First-principles data

Within DFT-r2SCAN, Lu$_2$MnSn$_2$ (space group P4/mbm) is found to have a formation energy of -0.51 eV/atom.

Within revTPSS, CeNi$_6$Zn$_6$ (space group Immm) is found to have a volume of 13.0 Å3/atom.

Mg$_2$ZnO$_3$ (space group Imm2) was studied in DFT-HSE06, where its calculated band gap equals 4.12 eV.

Ir$_9$In$_5$B$_4$ (space group P$\bar{6}$2m) was studied in DFT-r2SCAN, where its elastic shear modulus equals 86 GPa and its E equals 226 GPa.

Within DFT-r2SCAN, the (011) surface of CaCo5P3 (space group Cmcm) is found to have a workfunction of 3.94 eV.

Within r2SCAN+rVV10, YInTe$_2$ (space group R$\bar{3}$m) is found to have a K$_0$ of 34 GPa.

ordered AgGa$_{0.5}$Al$_{0.5}$S$_2$ (space group I$\bar{4}$) was studied in DFT-r2SCAN, where its total magnetic moment per atom equals 0.00 μB/atom.

InGeSe$_3$ (space group P$\bar{3}$1m) was studied in DFT-HSE06, where its calculated smallest direct gap equals 1.84 eV.

Ba3Sc2F12 (space group P4/mbm) was studied in DFT-r2SCAN, where its volume equals 14.8 Å3/atom.

Within derived from G0W0 from HSE06, Tl$_3$PmSe$_3$ (space group P2$_1$/m) (remark: 4f levels left out) is found to have an E$_g$(G0W0) − E$_g$(HSE06) of 0.49 eV.

Within the RPA on the volume (on r2SCAN's orbitals), MgZn2P2 (space group P-4m2) is found to have a V$_0$ (RPA) of 19.54 Å3/atom.

CaAgF$_5$ (space group P$\bar{1}$) was studied in DFT-r2SCAN, where its formation energy equals -2.45 eV/atom.